DFT results

At the r2SCAN level, ScHf5P6 (C2/m) shows a mean Bader basin volume V_Bader of Sc of 10.3 Å³, a mean Bader basin volume V_Bader of Hf of 13.2 Å³ and a mean Bader basin volume V_Bader of P of 23.1 Å³.